First-principles data

| formula | symmetry | method | result |
|---|---|---|---|
| ScAgSrS$_3$ | #11 | r2SCAN | distance to the next valence band 0.41 eV |
| CrPaS4 | C2/c | r²SCAN shifted to the HSE06 gap | refractive index at long wavelengths 2.77; electronic permittivity 7.69; refractive index at 589 nm 3.15; birefringence at long wavelengths 0.284; birefringence at 589 nm 0.414; onset of direct absorption at 1 per μm 2.29 eV |